Computed values

Cu2HPSe4 [P1] by PET-OMat-S (machine-learned potential) => average volume per atom 20.2 Å³ per atom
CdMnS2 [Cm] by DFT-r2SCAN => formation enthalpy -0.95 eV atom⁻¹
Ti2Sn2S5Se3 [P3m1], at 2 GPa by HSE06+D3 => theoretical Eg (direct) 0.910 eV
MgHgCdSe3 [P3m1] by DFT-PBEsol => average volume per atom 27.8 Å³ per atom
C8H10N2 [P21/c], at 6 GPa by TASK => theoretical Eg 6.48 eV
Ag4Al3 [I4mm], +1.2% biaxial strain in the (001) plane by DFT-r2SCAN (remark: doubtful) => electronic density of states near the Fermi level (within about 0.2 eV) 0.394 states/eV per atom
Ti3Ni3Ge2Si [Imm2] by LMBJ => theoretical Eg (direct) 0.784 eV
TaMoCo3Cu [R3m] by DFT-r2SCAN => density 11.17 g/cm³, mean nearest-neighbour (NN) spacing 2.505 Å, lattice parameter a 4.718 Å, unit-cell parameter c 11.97 Å, mean bond length between the Mo site and its 16 nearest neighbours 2.831 Å
YZnSn2 [P4/nmm] by DFT-r2SCAN => electronic density of states near the Fermi level (within about 0.2 eV) 0.377 states/eV per atom
Sr2CaGa2P4 [P1], +1.5% uniaxial strain along [100] by DFT-r2SCAN => distance from gallium to the furthest atom in its first coordination sphere 2.454 Å
K2PtBr6 [P4/mnc], +2.25% biaxial strain in the (001) plane by DFT-PBEsol (remark: doubtful) => hole eff. mass (directional harmonic avg.) 1.087 mₑ
GdTaS4 [C2/c] by DFT-PBEsol => density 6.099 g/cm³, mean nearest-neighbour (NN) spacing 2.433 Å, lattice parameter a 7.772 Å, lattice parameter b 13.35 Å, unit-cell parameter c 6.068 Å, lattice angle β of the conventional cell 126.2 °